{"compound": "(10-10) hexagonal Laves phase MgIr2 surface", "system": "film 13.4 angstroms in thickness", "method": "r2SCAN meta-GGA", "specific surface energy [J m⁻²]": 2.00}
{"compound": "AgSbS", "space_group": "Pnma", "method": "HISS+SOC", "computed largest spacing between adjacent energy levels near the Fermi level [eV]": 1.068, "computed gap between the highest occupied and lowest unoccupied levels [eV]": 1.068}
{"compound": "ZnCd2In3P3Se3", "space_group": "Cm", "method": "r2SCAN meta-GGA", "atomic volume [A^3/atom]": 26.1}
{"compound": "Rh2Ni2AsP", "space_group": "P4mm", "system": "Co substituting for As, 1 in 4", "method": "DFT (PBEsol)", "ΔE_sub [eV]": 2.75}
{"compound": "intermetallic MgPd9Zn2", "space_group": "P4/mmm", "system": "Hg dopant on a Zn site (Hg_Zn), substitution level 1/8", "method": "r2SCAN meta-GGA", "lattice parameter along the a axis [Å]": 3.906, "cell length c [Å]": 11.71, "avg. dopant–NN distance (12 neighbors) [Å]": 2.808, "relative change in volume per atom [%]": 0.949}
{"compound": "LaPtAuSi2 (lanthanum platinum gold silicide)", "space_group": "P4/nmm", "method": "PET-OMat-S (machine-learned potential)", "Hill-averaged shear modulus GH [GPa]": 55.19, "VRH Young's modulus [GPa]": 144.2, "single-crystal elastic constant C11 [GPa]": 192.5, "single-crystal elastic constant C12 [GPa]": 74.09, "single-crystal elastic constant C13 [GPa]": 95.77, "single-crystal elastic constant C33 [GPa]": 201.0}
{"compound": "(10-10) intermetallic Ca2YGa6 surface", "space_group": "P6/mmm", "system": "film 12.7 angstroms in thickness", "method": "WC", "remark": "doubtful", "density of states N(E) averaged over approximately EF ± 0.2 eV [states/eV per atom]": 0.483}
{"compound": "TiVMo2N4 (titanium vanadium molybdenum nitride)", "space_group": "P-6m2", "system": "C dopant on a N site (C_N) (next to 3 Mo and 3 V), substitution level 1/16", "method": "r²SCAN+SOC", "density of states N(E) averaged over approximately EF ± 0.4 eV [states/eV per atom]": 0.391}